DFT results

rev-vdW-DF2//r2SCAN+rVV10 gives the etch step *SnF2 + *O + HF(g) + HF(g) → *SnF2-F + *O-H + HF(g) (HF splitting its H-F bond over SnF2 and O, with a second HF as the proton's relay) on fluorine-terminated rutile SnO$_{2}$(110), terminal F 4.7 nm⁻², bridging F 4.7 nm⁻² (before the step the site Sn has bonds of 2.02, 2.02, 2.03 and 2.03 (to O) and 2.08 and 2.08 Å (to F), 1.29 nm² slab cell) (remark: not checked against measurements; sensitive to the slab's thickness) an E$_{coads}$ (both molecules before reaction, negative when bound) of -0.68 eV, a ΔE (separated reactants → separated products) of 1.08 eV, an energy of the adsorbed products relative to the separated reactants of 0.46 eV and a desorption energy of the gas-phase product of 0.62 eV. RPBE//r2SCAN+rVV10 predicts that the etch step (*O)3Si(OH) + HF(g) + NH3(g) → (*O)2SiF(OH) + *OH + NH3(g) (HF breaking the Si-O back bond, with NH3 as the proton's relay) on α-quartz SiO2(10-10) with 7.6 vicinal silanols per nm² (1.31 nm² cell) (remark: not checked against measurements; a proton is already shared or passed in the adsorbed state) has an E$_{coads}$ (both molecules before reaction, negative when bound) of -0.96 eV.